Simulation summary

Compound	Symmetry	Case	Method	Result	lab value
trigonal HgLiNaS₂	No. 156	-	r2SCAN	DOS effective mass of electrons mde 0.16 mₑ; lightest principal electron mass 0.16 mₑ; m*e along the heaviest axis 0.20 mₑ; splitting between the lowest and next conduction bands at the conduction band minimum 3.78 eV; hole density-of-states effective mass 2.63 mₑ; lowest hole effective mass in any crystal direction 1.46 mₑ	-
trigonal Sb₂Te₃	No. 164	-	r2SCAN	density ρ 6.01 g/cc; decomposition energy ΔEd (compound minus competing phases) -34 meV per atom; cohesive energy 2.51 eV per atom	Sb2Te3 (R-3m): cohesive energy = 2.53 eV per atom (heats of formation); Sb2Te3 (rhombohedral, R-3m): density = 6.5 g/cm³
rhombohedral ZnBa₂TeO₆	No. 166	-	r2SCAN	hole effective mass in the heaviest direction 3.04 mₑ; vertical energy spacing from the valence band edge to the next band below 0.36 eV; minimum vertical separation between the two lowest conduction bands near the CBM 1.72 eV; minimum splitting between the top two valence bands near the VBM 0.00 eV; splitting between the spin-up and spin-down conduction band minima 0.00 eV; splitting between the spin-up and spin-down valence band maxima 0.00 eV	-
tetragonal BiPbHg₃	No. 107	-	r²SCAN+rVV10	volume 26.3 Å3/atom	-
cubic AlZr₃H	No. 221	-	PBEsol with the coupling to phonons	electronic heat capacity coefficient γel 12.89 mJ/(mol K²)	-
rhombohedral V₂Tl₄O₇	No. 166	-	r²SCAN+rVV10	DOS effective mass of electrons mde 2.49 mₑ; lightest principal electron mass 0.80 mₑ; splitting between the lowest and next conduction bands at the conduction band minimum 0.38 eV; hole density-of-states effective mass 0.93 mₑ; lowest hole effective mass in any crystal direction 0.57 mₑ; hole effective mass in the heaviest direction 6.26 mₑ	-
tetragonal Na₂O₂	No. 136	-	r2SCAN	electronic dielectric constant 2.17	-
zinc-blende AlAs	F-43m	-	r2SCAN	density ρ 3.70 g/cc; decomposition energy ΔEd (compound minus competing phases) -626 meV per atom; cohesive energy 3.86 eV per atom	density = 3.72 g/cm³, cohesive energy = 3.78 eV per atom (bulk 3D crystal)
V-phase AlSc₂Si₂	-	-	r2SCAN	density ρ 3.32 g/cc; decomposition energy ΔEd (compound minus competing phases) -24 meV per atom; cohesive energy 4.93 eV per atom; D(EF) 0.30 per eV per atom	-
monoclinic Ag₂CuK₃As₂	No. 12	gap: HSE06, wavelength: 589, thickness: 500	r²SCAN with independent particles and HSE06's gap, at long wavelengths	static refractive index in the independent-particle approximation 2.72; independent-particle birefringence Δn in the long-wavelength limit 0.128	-
triclinic Tc₄O₁₁F₆	No. 2	-	r²SCAN+rVV10	ΔEf -1.68 eV per atom	-
rhombohedral BiBa₂SbO₆	-	-	DD-r²SCANH with spin-orbit coupling	Eg^dir − Eg (DD-r2SCANH) 1.12 eV	-
orthorhombic Sc₂CaS₄	No. 62	temperature: 300	Boltzmann equation in PET-MAD, on a structure that the potential relaxed and DFT didn't	orientationally averaged κph at T = 300 K from the BTE with MLIP force constants 3.71 W/mK; lattice thermal conductivity along the most conductive direction at 300 K from the Boltzmann transport equation with a machine-learned potential 6.25 W/mK; lowest principal lattice thermal conductivity (LTC) at 300 K from a phonon BTE calculation with a machine learning potential (MLP) 1.96 W/mK; max-to-min anisotropy ratio of the phonon thermal conductivity at 300 K from BTE calculations with a machine-learned force field 3.19; MLIP-BTE average κ_lat at 300 K with no isotope scattering 3.74 W/mK; MLIP-predicted mean relative line width of the phonon modes at 300 K from the Peierls-Boltzmann equation 1.4 %	-
orthorhombic GaOCl	No. 29	-	HSE06+D3	theoretical minimum vertical gap between the valence and conduction bands 4.37 eV; density ρ 3.42 g/cc; decomposition energy ΔEd (compound minus competing phases) 0 meV per atom	-
cubic CoLu	No. 221	-	LDA	density ρ 12.35 g/cc; D(EF) 0.58 per eV per atom	-
orthorhombic BaTeO₃	No. 33	-	r2SCAN	electron effective mass 1.00 mₑ	-